- Zr2AuN (Cmcm): r2SCAN meta-GGA ΔH_f -1.32 eV atom⁻¹
- Ba2CaSc4In3O2 (I4/mmm): r2SCAN meta-GGA ΔH_f -1.37 eV atom⁻¹